## orthorhombic ordered Hf0.25Ti0.75N [Cmmm, orthorhombic], +2% equibiaxial strain in (001), other strain components zero
PET-OMAD-S (machine-learned potential) results
E_strained − E_unstrained: 14.34 meV atom⁻¹
average of the two in-plane principal stresses (tension taken as positive): 11.32 GPa

## InGaN2 [P3m1], -4.5% uniaxial strain along [1-100]
LDA results
E_strained − E_unstrained: 15.88 meV atom⁻¹
σ (uniaxial, tension positive): -8.314 GPa

## MgCuZn [Imma], +3% uniaxial strain along [100], other dimensions held
GGA-PBEsol results
remark: doubtful
E_strained − E_unstrained: 6.736 meV atom⁻¹

## cubic KTlCr2F6 [Fm-3m, cubic], +2% isotropic strain within the (001) plane
MACE-MPA-0 (machine-learned potential) results
remark: doubtful: this method may have relaxed the cell to another structure than the given one
E_strained − E_unstrained: -17.97 meV atom⁻¹
average of the two in-plane principal stresses (tension taken as positive): 1.065 GPa